First-principles data

According to r2SCAN+U, Br₈LiNpSn₂ (P2/m) has a calculated lowest direct bandgap of 2.60 eV and a calculated E_g (with SOC) of 2.32 eV.
According to r2SCAN, In₂IrPdSr (P4/nmm) has an ε″ (interband, 0.5 eV) of 83, an ε″ (interband, 0.75 eV) of 49, an ε″ (interband, 1 eV) of 33, an ε″ (interband, 1.25 eV) of 22, an ε″ (interband, 1.5 eV) of 17 and an ε″ (interband, 2 eV) of 14.